First-principles data

According to phonons alone in r2SCAN, at 300 K, Pd5SrGe2 [Immm] has an electronic mean free path ℓ at T = 300 K of 8.3 nm and an electron-phonon resistivity ρe-ph at T = 300 K of 22.96 μΩ·cm.